Computed values

When zincblende ZnSe (starting from the zincblende phase) is calculated with rSCAN (remark: doubtful: it includes the strain energy of another functional's geometry), the ΔE relative to the B1 phase is -334.6 meV per atom.
When NpP (P-6m2) is calculated with DFT-PBEsol, the ΔE relative to the B1 phase is 271.9 meV per atom, the VRH Poisson's ratio is 0.354, the longitudinal wave speed c$_{L}$ in a polycrystal is 3.469 km s⁻¹, the transverse acoustic velocity v$_{T}$ in polycrystalline form is 1.651 km s⁻¹ and the Debye temperature from elastic constants is 199.9 K.
When orthorhombic GeS (Pnma) is calculated with DFT (r2SCAN) (remark: doubtful: it includes the strain energy of another functional's geometry), the ΔE relative to the B1 phase is -105.8 meV per atom.
When wurtzite HgSe is calculated with optB88-vdW, the ΔE relative to the B1 phase is -60.93 meV per atom.
We ran DFT-PBEsol on HgO (P6$_{3}$mc, No. 186) and found that its ΔE relative to the B1 phase is 5.20 meV per atom.
We ran RPA@r2SCAN on BiTe (P4/mmm, No. 123) and found that its ΔE relative to the B1 phase is -10.12 meV per atom.
We ran rSCAN on TiC (P-6m2, No. 187) (remark: doubtful: it includes the strain energy of another functional's geometry) and found that its ΔE relative to the B1 phase is 734.7 meV per atom.
We ran rev-vdW-DF2 on LiCl (P63mc) and found that its ΔE relative to the B1 phase is 25.41 meV per atom.